Calculated properties

We ran r²SCAN with semicore states on an O atom (bonded to 1 In and 3 Zn at 1.93 to 2.36 Å) in am-InGaZnO4 (pristine, quenched model 8) (remark: such values missed their lab check; a learned potential made the glass) and found that its quadrupole coupling C_Q of ¹⁷O is 1.86 MHz.